First-principles data

crystal  case  theory  remark  result
amorphous In-Zn oxide (In:Zn = 2:1)  In atom (bonded to 6 O; 2.88 Å from the defect) at interstitial H (charge -1; as a hydroxyl; nearest metals Zn at 2.5 Å, Zn at 2.6 Å, In at 2.7 Å, In at 2.8 Å and In at 2.9 Å)  r²SCAN  such values missed their lab check, which had only other elements; a learned potential made the glass; metals trap two of the electrons, and in HSE06 such forms are almost never as stable as charge +1; includes a lasting rearrangement of the glass  QCC C_Q for In-115 -189 MHz; η (EFG) 0.23
amorphous indium-gallium oxide (3:1 In:Ga)  In atom (bonded to 6 O; 3.91 Å from the defect) at interstitial H (charge -1; as H on metal; nearest metals In at 1.8 Å, In at 1.9 Å, Ga at 2.8 Å, In at 3.1 Å and In at 3.4 Å)  LAK on r²SCAN geometries  such values missed their lab check, which had only other elements; a learned potential made the glass; usually not the lowest form at this charge  QCC C_Q for In-115 207 MHz
amorphous indium-zinc oxide (5:1 In:Zn)  In atom (with a share of the trapped electrons; neighbours O at 2.07, 2.15, 2.26, 2.33 and 2.37 Å; nearest metal In at 2.89 Å; 4.11 Å from the defect) at interstitial H (charge -1; as a hydroxyl; nearest metals In at 2.5 Å, In at 2.5 Å, In at 2.6 Å, In at 2.9 Å and In at 2.9 Å)  HSE06 on r²SCAN geometries  such values missed their lab check, which had only other elements; a learned potential made the glass; the structure isn't a minimum in HSE06; it may ionize in a larger cell; metals trap two of the electrons, and in HSE06 such forms are almost never as stable as charge +1; includes a lasting rearrangement of the glass  QCC C_Q for In-115 231 MHz; η (EFG) 0.78
amorphous indium-gallium oxide (2:1 In:Ga)  In atom (bonded to 6 O; 3.58 Å from the defect) at interstitial H (charge -1; as H on metal; nearest metals In at 2.0 Å, In at 2.0 Å, Ga at 3.0 Å, Ga at 3.2 Å and In at 3.5 Å)  LAK on r²SCAN geometries  such values missed their lab check, which had only other elements; a learned potential made the glass; usually not the lowest form at this charge; includes a lasting rearrangement of the glass  QCC C_Q for In-115 166 MHz
amorphous phase of In-Ga-Zn-O with 3:2:1 cation stoichiometry  In atom (bonded to 6 O at 2.07 to 2.29 Å) (the higher in coupling of 2 such), defect-free quenched configuration #5  HSE06 on r²SCAN geometries  such values missed their lab check, which had only other elements; a learned potential made the glass  QCC C_Q for In-115 -234 MHz
In2O3 in the amorphous state  In atom (bonded to 5 O; 3.37 Å from the defect) at an O vacancy holding one H (charge +1; as H on metal; the missing O was bonded to 4 In; nearest metals In at 1.9 Å, In at 2.2 Å, In at 2.2 Å, In at 2.7 Å and In at 3.4 Å)  r²SCAN  such values missed their lab check, which had only other elements; a learned potential made the glass  QCC C_Q for In-115 327 MHz; η (EFG) 0.29